{"compound": "Ge₃Si₂C", "space_group": "P3m1", "method": "GGA-PBEsol", "calculated energy gap [eV]": 0.00}